crystal	case	method	remark	most favorable packing density by energy per molecule (3.25 or 4.87) [molecules/nm²]
hydroxylated α-quartz SiO2(0001) (9.7 geminal silanols/nm²)	ordered monolayer of the silanetriol C7H10O3Si (O-H* + R-Si(OH)3 → O-Si(OH)2R* + H2O, R = benzyl)	rev-vdW-DF2	this kind of calculation missed its lab check; the silanes aren't cross-linked; at one density or more, includes a rearrangement of the surface	3.25